Within transition-state theory on r²SCAN+rVV10 (no better than guessing on published processes), the initial uptake of tetrakis(dimethylamido)hafnium after the inhibitor trimethoxy(phenyl)silane (100 Pa; a layer with a one-molecule gap in each cell wherever it stays) on bare W(110) versus amorphous HfO2 with 6.7 OH per nm² (precursor at 10 Pa) (remark: this method missed its lab check on sticking probabilities; first steps on ideal surfaces, not a film's selectivity; one patch of a glass that a learned potential made; the limits are for a further step that takes 1 s or no time; this approach missed its lab check on selectivity; uptake on HfO2 is rough; uptake on W(110) may be too high) is found to have a lower limit of log_10[R_uptake(W(110))/R_uptake(HfO2)] at 150 °C of 7.2, a lower limit of log_10[R_uptake(W(110))/R_uptake(HfO2)] at 250 °C of 8.0, an upper limit of log10(R_W(110)/R_HfO2) for uptake at 150 °C of 9.8 and an upper limit of log10(R_W(110)/R_HfO2) for uptake at 250 °C of 9.6.